r2SCAN gives the ordered AlAs₀.₄Sb₀.₆(11-20) surface (R3m) (4.2-Å-thick slab) an electron affinity of 3.66 eV.
r2SCAN+D4+SOC gives the Br1 Sb1 Sr2(101) surface (I4₁/amd) (17.5-Å-thick slab) an electron affinity of 1.55 eV.
PBEsol predicts that the Cd1 Na2 Se4 Si1(001) surface (I-42m) (9.9-Å-thick slab) has an electron affinity of 5.48 eV.
r2SCAN+D3(BJ) gives the Au1 Cl6 Cu1 Rb2(100) surface (I4/mmm) (10.5-Å-thick slab) an electron affinity of 5.57 eV.
rev-vdW-DF2 gives a sheet of ordered W₀.₅Mo₀.₅Te₂ (Cmm2) (N = 3 layers) an electron affinity of 3.79 eV.
LDA predicts that the Cd1 Cl2 O1 Pb1(010) surface (P2₁/c) (12.1-Å-thick slab) has an electron affinity of 4.05 eV.
PBEsol gives the (10-10) surface of Zn3SeTe2 (P63mc) (10.9 Å film) an electron affinity of 3.82 eV.
HSE06 predicts that a sheet of CoO8Cl2 has an electron affinity of 4.43 eV.
HISS gives the (001) surface of YScN2 (I41/amd) (11.6 Å film) an electron affinity of 2.39 eV.
r2SCAN+rVV10 predicts that the (001) surface of TaO2 (P21/c) (5.1 Å film) has an electron affinity of 3.84 eV.
TASK predicts that the ordered Ga₀.₂Al₀.₈N(100) surface (I-4) (10.4-Å-thick slab) has an electron affinity of 3.92 eV.
HSE06 gives a (110) film of Bi1 Ca1 Cu1 (≈9 Å thick, Ca → Mg substitution at the outermost Ca sites) an electron affinity of 3.89 eV.
r2SCAN predicts that a (010) film of Bi1 Cs1 Rb1 Tl1 (around 9 Å in thickness, indices relative to the ordered structure's axes, outermost Rb exchanged for K) has an electron affinity of 2.00 eV.
r2SCAN gives the (010) surface of AgZnGaS3 (Cm) (9.5 Å film) an electron affinity of 3.87 eV.
PBEsol gives the Cl3 Cs1 K2(010) surface (Immm) (9.8-Å-thick slab) an electron affinity of 1.18 eV.
PBEsol gives the ordered PbS₀.₂₅Se₀.₇₅(001) surface (P2₁/m) (12.1-Å-thick slab) an electron affinity of 3.58 eV.
r2SCAN+D3(BJ) predicts that a sheet of InGaS2 (Cm) (2 layers) (remark: doubtful) has an electron affinity of 3.54 eV.
HSEsol predicts that the ordered Cd₀.₄Hg₀.₂Zn₀.₄S(010) surface (Cm) (6.0-Å-thick slab) has an electron affinity of 3.83 eV.
HLE16 gives the Ca1 La2 N4 Th1(100) surface (I4/mmm) (5.1-Å-thick slab) an electron affinity of 2.04 eV.
r2SCAN+D3(BJ) predicts that the Ca1 O2 Zn1(10-10) surface (P3₁21) (15.7-Å-thick slab) has an electron affinity of 2.06 eV.
r2SCAN gives the K1 P1 Zn1(11-20) surface (P6₃/mmc) (6.1-Å-thick slab) an electron affinity of 2.64 eV.
PBEsol predicts that the (110) surface of ZrTiO4 (I41md) (9.4 Å film) has an electron affinity of 4.46 eV.
PBEsol gives the Al1 Ga2 O6 Sc1(001) surface (C2/c) (5.2-Å-thick slab) an electron affinity of 4.35 eV.
HSE12 predicts that the ordered In₀.₂Ga₀.₈As₀.₈Sb₀.₂(010) surface (Imm2) (8.3-Å-thick slab) has an electron affinity of 3.61 eV.